Simulation summary

[DFT-HSE06] vanadium diboride (space group R-3m, rhombohedral): calculated VBM–CBM gap = 0.00 eV; vs lab value: VB2 (P6/mmm): band gap = 0 eV (a metal, no gap)